Calculated properties

With HSE06 hybrid DFT, we obtain for a substitutional S impurity at the O site (SO) in rutile tin dioxide (P4_2/mnm) (charge +1, spin 1/2, about C2v symmetry, nucleus: Sn with 6 O at 2.04 to 2.08 Å, 4.85 Å from the atom with the most spin, mean of 4 alike) (remark: this charge is never the stable one; the isotropic part lacks core polarization) an isotropic ¹¹⁹Sn hyperfine coupling a of 11.7 MHz and an axial ¹¹⁹Sn hyperfine coupling b (A∥ = a + 2b) of -1.38 MHz.